Calculated properties

Q: What does r²SCAN give for Al2 B1 N3 (P3m1, no. 156) (under 6 GPa pressure) (remark: doubtful)?
A: The electron band mass is 0.65 m_0.